First-principles data

Nb3Zn (Pm-3m, #221); r2SCAN; average Nb Bader charge 0.25 e; average Zn Bader charge -0.76 e
La5O4(TeO3)2I3 (C2/m); r2SCAN; average La Bader charge 2.15 e; average Te Bader charge 2.28 e; average I Bader charge -0.68 e; average O Bader charge -1.33 e
C15H14N2O2 (Pc, #7); r2SCAN+rVV10; average C Bader charge 0.24 e; average H Bader charge 0.10 e; average O Bader charge -1.21 e; average N Bader charge -1.32 e
TlZnRuF6 (Imma); r2SCAN; average Tl Bader charge 0.92 e; average Zn Bader charge 1.54 e; average Ru Bader charge 1.81 e; average F Bader charge -0.71 e
Ni2MnSi (Fm-3m, #225); r2SCAN; average Ni Bader charge -0.40 e; average Mn Bader charge 0.74 e; average Si Bader charge 0.07 e
CaLaMg17 (R3m, #160); r2SCAN; average Ca Bader charge 1.33 e; average La Bader charge 1.13 e
Bi4Nb2O11 (P-1); r2SCAN; average Bi Bader charge 1.98 e; average Nb Bader charge 2.88 e; average O Bader charge -1.24 e
CaFeSbO5 (C2/c, #15); r2SCAN+U; average Ca Bader charge 1.65 e; average Fe Bader charge 1.84 e; average Sb Bader charge 3.11 e; average O Bader charge -1.32 e
C16H14O6 (P-1, #2); r2SCAN+rVV10; average C Bader charge 0.34 e; average H Bader charge 0.11 e; average O Bader charge -1.16 e
Cs2InSb (Amm2, #38); r2SCAN+rVV10; average Cs Bader charge 0.68 e; average In Bader charge -0.20 e; average Sb Bader charge -1.17 e
TlCaI3 (Cmcm, #63); r2SCAN+rVV10; average Tl Bader charge 0.63 e; average Ca Bader charge 1.52 e; average I Bader charge -0.72 e
Y2TiPt3Ga4 (P-4m2); r2SCAN; average Y Bader charge 1.79 e; average Ti Bader charge 1.28 e; average Pt Bader charge -1.67 e; average Ga Bader charge 0.04 e
Ba2IrPdGe (P4/nmm, #129); r2SCAN; average Ba Bader charge 1.17 e; average Ir Bader charge -0.83 e; average Pd Bader charge -1.38 e; average Ge Bader charge -0.14 e
MoMnCo4 (F-43m, #216); r2SCAN; average Mo Bader charge 0.53 e; average Mn Bader charge 0.57 e; average Co Bader charge -0.27 e
Ba3Au4Zn2Al2 (P-3m1, #164); r2SCAN; average Ba Bader charge 1.27 e; average Au Bader charge -1.63 e; average Zn Bader charge -0.04 e; average Al Bader charge 1.40 e
Pd2ZnSi2 (C2/m, #12); r2SCAN; average Pd Bader charge -0.69 e; average Zn Bader charge 0.50 e; average Si Bader charge 0.44 e